DFT results

| Crystal | Symmetry | Method | Result |
|---|---|---|---|
| Hg$_3$AsSe$_4$I | P31c | r2SCAN+D4 | theoretical density 6.96 g/cm3; energy above the lowest-energy combination of other phases 63 meV per atom |
| BaNb2O6 | P21/c | DFT-PBE | E$_f$ -2.86 eV per atom |
| Cs$_3$TaSe$_6$ | P1 | DFT (r2SCAN) | magnetic moment 0.00 μB per atom |
| Zr2Rh2Sn | P4/mbm | DFT (r2SCAN) | magnetic moment 0.00 μB per atom |
| Sr$_2$CuPdO$_4$ | P2$_1$/m | r2SCAN+rVV10 | theoretical density 5.86 g/cm3; energy above the lowest-energy combination of other phases 66 meV per atom; cohesive energy 4.89 eV per atom |
| ReSi | P2$_1$3 | DFT-PBE | magnetic moment 0.00 μB per atom |
| FeSc2AlO6 | Pmn21 | r2SCAN+U | average volume per atom 10.7 A^3/atom |
| AgAsH$_4$S$_4$ | C2 | DFT (r2SCAN) | average volume per atom 18.3 A^3/atom |
| TlBiPo$_2$ | P6$_3$/mmc | HSE06 with spin-orbit coupling | computed VBM–CBM gap 0.00 eV |
| ordered Rb$_{0.5}$K$_{1.5}$PtC$_2$ | P$\bar{3}$m1 | r2SCAN+rVV10 | E$_f$ -0.13 eV per atom |
| Y$_2$AlCrO$_6$ | P2$_1$/c | r2SCAN+U | theoretical density 5.53 g/cm3; energy above the lowest-energy combination of other phases 3 meV per atom |
| LaNi$_2$Sn$_2$ | P2$_1$/m | DFT-PBE | E$_f$ -0.56 eV per atom |